the reaction cyclo[C(C(C)2)CHCHC(CH2)CHCH]* → cyclo[C(CC)CHCHC(CH2)CHCH]* + C* on Ru(0001) was studied in RPBE//rev-vdW-DF2, where its forward activation barrier from the adsorbed reactant equals 1.11 eV.
Within r2SCAN+rVV10//rev-vdW-DF2, the dissociation of adsorbed SiH₄ into adsorbed SiH₃ and H on Br-precovered Mo(110) (6.2 Br atoms per nm²) (1.12 nm² cell) (remark: the same calculation in rev-vdW-DF2 missed its lab check on clean surfaces' barriers; an adsorbed state may be short-lived; it may split as it lands) is found to have a forward activation barrier from the adsorbed reactant of 0.08 eV.